First-principles data

[r²SCAN] Bi(IO3)(SO4) (space group P2_1/c): electronic contribution to the dielectric constant from r2SCAN = 4.02
[r²SCAN] TmRe2 (space group P6_3/mmc): r2SCAN superconducting gap anisotropy on the Fermi surface = 60 %, clean-limit coherence length (r2SCAN) = 98 nm, λ_L (clean limit, r2SCAN) = 60 nm, λ_ep⟨(ħω)²⟩ with the r²SCAN functional = 153 meV², r2SCAN logarithmically averaged phonon energy ħω_log = 13.5 meV, thermodynamic critical magnetic field at 0 K = 43 mT
[r²SCAN] Be12SiB6 (space group Pmm2): V/N = 7.9 Å³/atom
[r²SCAN] CdPo (space group F-43m): shear modulus = 11 GPa, Young's modulus of elasticity = 31 GPa
[optB86b-vdW] RuOCl4 (space group I4): magnetic moment = 0.00 μ_B/atom
[r²SCAN] HfNb3C4 (space group P-3m1): K_0 = 293 GPa
[r²SCAN] ScNb5C6 (space group P-3m1): theoretical density = 7.05 g/cm^3, signed distance to the hull of all other phases (positive above) = 29 meV atom⁻¹, cohesive energy (E_coh) = 7.51 eV atom⁻¹, electronic density of states at the Fermi level N(E_F) = 0.29 per eV per atom
[r²SCAN+rVV10] Ba3BiN (space group R-3m): magnetic moment = 0.00 μ_B/atom
[r²SCAN] MnAlGe (space group Imm2): K_0 = 82 GPa
[r²SCAN's bands fitted to HSE06's (with spin-orbit coupling)] In3AsSe3 (space group Cm): bandgap of the input band structure (HSE06 with SOC) = 0.91 eV
[r²SCAN] Bi2TiO5 (space group Pnma): V/N = 15.2 Å³/atom
[HSE06] In4P2Te3 (space group Imm2): calculated direct gap E_g^dir = 0.45 eV
[r²SCAN] Cs6Rb3AuO (space group Ama2): ΔE_f = -0.35 eV atom⁻¹
[r²SCAN+rVV10] CF4 (space group I-43m): ΔE_f = -2.02 eV atom⁻¹
[HSE06 with spin-orbit coupling] Pb3AsF3 (space group P3m1): proportion of Rashba-type spin texture at the VB edge calculated with HSE06 = 100 %
[r²SCAN] TmCoC2 (space group Amm2): theoretical density = 9.17 g/cm^3, signed distance to the hull of all other phases (positive above) = -63 meV atom⁻¹, electronic density of states at the Fermi level N(E_F) = 0.36 per eV per atom
[HSE06] monoclinic Lu4Al2O9: calculated E_g = 5.77 eV
[derived from displacements and Berry phases for the dielectric response (r²SCAN+U)] LiNbO3-type NiTiO3: average frequency ω_avg of the polar lattice vibrations = 305 cm⁻¹
[HSE06] MgZn3Se4 (space group I-42m): calculated direct gap E_g^dir = 2.68 eV, calculated E_g^SOC = 2.54 eV
[r²SCAN] ZnAlSbTe (space group Pca21): K_0 = 51 GPa
[r²SCAN] Ti4NbN5 (space group R-3m): magnetic moment = 0.00 μ_B/atom
[HSE06] ZnTlAlSiAs4 (space group I-4): calculated E_g = 1.43 eV
[Boltzmann equation in PET-MAD, on a structure that the potential relaxed and DFT didn't, with Ga's mass set to 27] GaAl4N5 (space group R3m), temperature: 300, grain: 20, mass of: Ga, mass: 27.0: orientationally averaged lattice thermal conductivity κ_lat with boundary scattering in 20 nm grains and one element's mass modified (ML potential, BTE, T = 300 K) = 32.06 W/(m K)
[HSE06] Sr2AlNbO6 (space group Fm-3m): calculated E_g = 4.61 eV